Simulation summary

step in which adsorbed CH3C(O)2CHC(CH2)O and adsorbed O react to give adsorbed CH3C(O)2CC(CH2)O and adsorbed OH on Mo(111)
functional: r2SCAN+rVV10//rev-vdW-DF2
remark: not checked against measurements
reaction energy (each species adsorbed separately): 0.42 eV

Ta(CH3O)3(NH2)* + H* → Ta(CH3O)2(NH2)* + CH3OH* on the N-terminated ε-TaN(10-11) surface
functional: r2SCAN+rVV10//rev-vdW-DF2
remark: this method puts whole depositions too far uphill
reaction energy (each species adsorbed separately): 1.64 eV

the reaction Al(CH3)2Cl* → Al(CH3)Cl* + CH3* on Al-terminated D023-ZrAl3(110)
functional: r2SCAN+rVV10//rev-vdW-DF2
remark: this method puts whole depositions too far uphill
reaction energy (each species adsorbed separately): 0.04 eV

CH2NH(ads) → CH2(ads) + NH(ads) on Al/Cu-terminated θ CuAl2(101)
functional: RPBE//rev-vdW-DF2
remark: not checked against measurements
reaction energy (each species adsorbed separately): -0.33 eV

reaction Ru(Me-amd)* → Ru(CH3NC(CH3)NCH2)* + H* on Al/Ru-terminated RuAl(110), Me-amd: N,N'-dimethylacetamidinate
functional: r2SCAN+rVV10//rev-vdW-DF2
remark: this method puts whole depositions too far uphill; the slab's lower magnetic state isn't used
reaction energy (each species adsorbed separately): -0.60 eV

2×1-reconstructed Ge(001), otherwise H-terminated, reaction SiH2Cl* + H* → SiH2* + HCl(g) (elimination from an adsorbed fragment; the group's Cl leaves with the other site's H) at the two atoms of one dimer (Ge-SiH2Cl and Ge-H), in-plane supercell area 2.56 nm²
functional: RPBE//r2SCAN+rVV10
remark: not checked against measurements; the path's product lies well above the lowest
reaction energy (to the separated products): 2.25 eV
reaction energy (to the adsorbed products, before desorption): 2.27 eV
desorption energy of the gaseous product: -0.03 eV

reaction MoI4* + SiH3* → MoI3* + SiH3I* on the Si-terminated Mo5Si3(110) surface
functional: optB88-vdW//rev-vdW-DF2
remark: this method puts whole depositions too far uphill
reaction energy (each species adsorbed separately): -0.94 eV

Hf(CH3O)* → Hf* + CH3O* on the Hf/N-terminated HfN(100) surface
functional: r2SCAN+rVV10//rev-vdW-DF2
remark: this method puts whole depositions too far uphill
reaction energy (each species adsorbed separately): 0.78 eV

P-doped amorphous SiO2 (PSG) with eight Si atoms for every P atom (simulation cell Si32P4O74), reaction Si-O + CH3OH → Si-OCH3 + H-O of one molecule with one Si-O bond, one 1.63 Å bond screened for low saddle-point and product energies, nearest neighbours 4 O for the attacked Si and 2 Si for the leaving O, whose bond angle is 126°
functional: PBE0-D3(BJ) on r2SCAN+rVV10 geometries
remark: the same calculation in r2SCAN+rVV10 missed its lab check on reaction energies; the glass is a bond-switching model
reaction energy (from the free gas and the empty glass, negative if favourable): -0.62 eV

cyclo[CH(SiH)CHCHCHCH](ads) → cyclo[CH(Si)CHCHCHCH](ads) + H(ads) on Ni/Si-terminated NiSi(010), axes ordered b < a < c
functional: optB88-vdW//rev-vdW-DF2
remark: not checked against measurements
reaction energy (each species adsorbed separately): 0.05 eV

decomposition SiBrCH3* → CH3* + SiBr* on MoSi2(110) (tetragonal, Mo/Si-terminated)
functional: RPBE//rev-vdW-DF2
remark: not checked against measurements
reaction energy (each species adsorbed separately): 0.48 eV

the reaction H2* → 2 H* on Al-terminated Al3Ta(110) precovered with 17.2 Al per nm², 1.4 nm² cell
functional: rev-vdW-DF2
remark: not checked against measurements; a stray imaginary mode, so a lower structure may lie near
reaction energy (each species adsorbed separately): 0.07 eV

TaF5* dissociation to TaF4* + F* over Si-precovered, Si-terminated TaSi2(10-12) (15.7 adatoms/nm²), slab cell with a surface area of 1.53 nm²
functional: optB88-vdW//rev-vdW-DF2
remark: this method puts whole depositions too far uphill; the surface itself rearranges; the layer rearranges into a lower form than its reference; an adsorbed state may be short-lived; the layer has a lower arrangement that the search missed; the layer is metastable
reaction energy (each species adsorbed separately): -0.02 eV

the reaction cyclo[CH2CHCHCHCHCHCHCH]* → cyclo[CHCHCHCHCHCHCHCH]* + H* on Al/Cu-terminated η2-CuAl(001) (axes b < c < a)
functional: optB88-vdW//rev-vdW-DF2
remark: not checked against measurements
reaction energy (each species adsorbed separately): -0.17 eV

bare amorphous Al2O3, etch step (*Cl)(*O)(*OH)2AlCl2 → the surface without it + AlCl3(g) (AlCl3 leaving; once the site has reacted with 3 HCl), at the Al that starts bonded to O at 1.87, O at 1.94, O at 1.99, Cl at 2.25, Cl at 2.35 and Cl at 2.43 Å, whose 1.94 Å bond breaks, whose 1.87 Å bond breaks, whose 1.99 Å bond breaks, 1.11 nm² cell
functional: RPBE//r2SCAN+rVV10
remark: not checked against measurements; it's only for a move to another site; one patch of a glass that a learned potential made
reaction energy (to the adsorbed products, before desorption): -0.07 eV

reaction Ti(CH3)Cp2* → Ti(CH3)(Cp)* + (Cp)* on N/Ti-terminated TiN(100)
functional: optB88-vdW//rev-vdW-DF2
remark: this method puts whole depositions too far uphill
reaction energy (each species adsorbed separately): -0.10 eV